DFT results

Within r²SCAN+rVV10, the band of the bend of OH bonded to Si (the higher in wavenumber of 2 such; one mode per cell) at the reacting site before the step In-O-H* + HfCl4 → In-O-HfCl3* + HCl (earlier: InMe3 binds at O-H and loses Me as CH4, then H2O replaces the grafted group's Me with OH, releasing CH4 (twice)) on α-cristobalite SiO2(101) with a single-silanol density of 4.9 nm⁻² (1.6 nm² supercell) (remark: not checked against measurements) is found to have an infrared intensity per cell for polarization perpendicular to the surface of 20 km/mol.